With vdW-DF2, we obtain for Cu2HgSnSe4 [I-4] a reflectance at 589 nm of 34.38 %, a n(589 nm) of 2.964, an extinction coefficient k at 589 nm of 1.534, a n(193 nm) of 1.951 and an extinction coefficient k at 193 nm of 2.048.
Calculations on CdFe₂O₄ (cadmium ferrite) [Imma] (in the unit cell of MgFe₂O₄) with r²SCAN yield a transverse wave speed cT in a polycrystalline solid of 2.872 km/s and a Debye temperature from elastic constants of 444.0 K.
Calculations on CrGa₃ [I4/mmm] with GGA-PBEsol (remark: not the ground state) yield a transverse wave speed cT in a polycrystalline solid of 2.727 km/s and a Debye temperature from elastic constants of 373.1 K.
Calculations on LaCsSe₂ [R3̄m] with GGA-PBEsol yield a ΔHf of -1.79 eV atom⁻¹.
Calculations on Zr₆AlSnC₂ [Fm3̄m] (in the unit cell of Ti₆AlSnC₂) with SOGGA yield a D(E) averaged from about 0.2 eV below to about 0.2 eV above EF of 0.353 states/eV per atom.
With PET-OMat-S (machine-learned potential), we obtain for Si3Ge4 [C2/m] (at 2 GPa) a cell volume per atom of 21.6 Å³/atom.
With HSE, we obtain for Mn₆GaGe [P4/mmm] (biaxial ε∥ = +2%, (100) plane) (remark: doubtful) an E(ε) − E(0) of 4.977 meV/atom and a mean in-plane normal stress in the tension-positive convention of 2.338 GPa.
With optB88-vdW, we obtain for SrMoCO₂ [P4/mmm] (remark: doubtful: it includes the strain energy of another functional's geometry) a ΔHf of -1.62 eV atom⁻¹.
With GGA-PBEsol, we obtain for MoPd₅Te [P4/mmm] (in the unit cell of CrPd₅Te) a D(E) averaged from about 0.4 eV below to about 0.4 eV above EF of 0.995 states/eV per atom.
Calculations on TiMn₂S₆ [C2/m] (pressure: 4 GPa) with rev-vdW-DF2+SOC yield a D(E) averaged from about 0.2 eV below to about 0.2 eV above EF of 0.390 states/eV per atom, a maximum spin magnetic moment on a single atom of 2.486 μ_B and a largest single-atom μ_orb (magnitude) of 0.004 μ_B.
With HSE, we obtain for Cd₃GeO [Pm3̄m] a calculated electronic band gap of 0.00 eV.
Calculations on UVC2 [Pnma] (+0.75% uniaxial strain along [001]) with GGA-PBEsol yield a cell volume per atom of 11.6 Å³/atom.
With PBEsol+D3(BJ), we obtain for CCl₂F₂ (CFC-12) [Fdd2] (remark: doubtful: it includes the strain energy of another functional's geometry) a ΔHf of -1.09 eV atom⁻¹.
With PBEsol+DMFT, we obtain for YRh3Si2 [P6/mmm] a largest persistent d-electron local moment in the paramagnet of 0.000 μ_B, an instantaneous d-shell moment (maximum over sites) of 1.161 μ_B and a quasiparticle mass enhancement of 1.039.
Calculations on Na₄Al₄As₃P [P1] (in the unit cell of Na₄In₄As₃P) with GGA-PBEsol (remark: doubtful: the gap is so narrow that the bands may be crossed or inverted) yield a calculated electronic band gap of 0.08 eV.
With rev-vdW-DF2, we obtain for Bi₂S₂Te [R3m] a bulk modulus B of 35 GPa.
With HSE, we obtain for Nb₂Co₃Zn₂ [R3̄m] (spin-polarized, FM) (remark: doubtful: it includes the strain energy of another functional's geometry) a ΔHf of 0.02 eV atom⁻¹.
Calculations on Y₄Co₃Zn [Pmm2] (+1% (010) biaxial strain, out-of-plane dimension fixed) with GGA-PBEsol yield a net magnetic moment μ of 0.15 μB/atom.
Calculations on Nb3TiSi2Sn2 [P-3m1] (P-3m1 order with 5% unlike pairs) with M06-SX yield a calculated electronic band gap of 0.00 eV.
Calculations on La2WO6 [Pmn21] (-1.5% biaxial strain in the (001) plane) with GGA-PBEsol yield a calculated electronic band gap of 2.90 eV.
Calculations on Co₄Ga [I4/m] (biaxial ε∥ = -3.6%, (001) plane) with GGA-PBEsol yield an E(ε) − E(0) of 24.83 meV/atom and a mean in-plane normal stress in the tension-positive convention of -11.30 GPa.
Calculations on NiAu₅In₄ [C2/m] with PET-OMat-S (machine-learned potential) yield a cell volume per atom of 21.1 Å³/atom.
With vdW-DF-cx, we obtain for Hg4SeS3 [Cmmm] a D(E) averaged from about 0.2 eV below to about 0.2 eV above EF of 0.442 states/eV per atom.
With GGA-PBEsol, we obtain for Sc₂SbSe [R3̄m] (biaxial ε∥ = -2.4%, (112̄0) plane) a calculated electronic band gap of 0.00 eV.
With PET-MAD-S 1.6 (machine-learned potential), we obtain for Sc₅PTe₄ [Immm] (remark: without LO-TO splitting) a highest phonon wavenumber at q = 0 (without LO–TO splitting) of 362 cm^-1.
Calculations on TiPd₅Si [P4/mmm] with HSE yield a calculated electronic band gap of 0.00 eV.
Calculations on Sr4BaS5 [I4/mmm] with PET-OMat-S (machine-learned potential) (remark: without LO-TO splitting) yield a highest phonon wavenumber at q = 0 (without LO–TO splitting) of 257 cm^-1.
With r²SCAN, we obtain for MoWO6 [P4mm] (-2.4% uniaxial strain along [110]) a cell volume per atom of 13.9 Å³/atom.
Calculations on WHfS₂Te₂ [P3̄m1] (-1.5% (0001) biaxial strain, out-of-plane dimension fixed) with r2SCAN+D3(BJ) (remark: doubtful) yield an E(ε) − E(0) of 7.078 meV/atom.
Calculations on VSn₂TaTe₇Se [Pm] (pressure: 8 GPa) with r2SCAN+D3(BJ) yield a cell length a of 7.110 Å, a length of lattice vector b of 3.613 Å, a unit cell dimension c of 11.54 Å, a density ρ of 8.084 g/cm³, an average nearest-neighbour interatomic distance of 2.668 Å and a shortest Ta–neighbor distance in the first coordination shell of 2.709 Å.
With r²SCAN, we obtain for Ti₄Si₃Ge [P2/m] (+4.5% axial strain along [100] at fixed cross-section) a D(E) averaged from about 0.2 eV below to about 0.2 eV above EF of 0.578 states/eV per atom, an E(ε) − E(0) of 13.89 meV/atom and an applied uniaxial stress (σ > 0 for tension) of 6.074 GPa.
With HSE, we obtain for ScTaNi₄Ga₂ [P6̄m2] a cell volume per atom of 13.8 Å³/atom.